Crystal, System, Theory, Remark, IR intensity per cell with the field normal to the surface [km/mol]
"hydroxylated α-cristobalite SiO₂(101) (single silanols, 4.9 OH/nm²)", "band of the Si-O stretch of OH bonded to Si (mixed with the bend of OH bonded to Si; motion of the slab's own bonds; 2 modes per cell) at the reacting site after the step O-Mo(NMe2)3* → O-MoH(NMe2)2* + MeN=CH2 (earlier: Mo(NMe2)4 binds at O-H and loses NMe2 as HNMe2), 1.6 nm² cell", rev-vdW-DF2, not checked against measurements; the product may have lower forms, 78